Computed values

Calculations on Nb3ZnIn2 in P4/mmm with r2SCAN meta-GGA yield a mean density of states in a window of roughly ±0.2 eV centred on EF of 0.400 states/eV per atom.

With r2SCAN meta-GGA, we obtain for TiTaRu2Si4 in P4mm a mean density of states in a window of roughly ±0.2 eV centred on EF of 0.604 states/eV per atom.

Calculations on Pt₅PbP in P4/mmm, no. 123 (+1.2% (110) biaxial strain) with r2SCAN meta-GGA yield a mean density of states in a window of roughly ±0.2 eV centred on EF of 0.334 states/eV per atom, an E(ε) − E(0) of 5.169 meV/atom and a direction-averaged in-plane stress σip (positive for tension) of 4.077 GPa.

With MN12-L, we obtain for YFeIrSi₂ in I4̄m2, no. 119 a mean density of states in a window of roughly ±0.2 eV centred on EF of 0.392 states/eV per atom.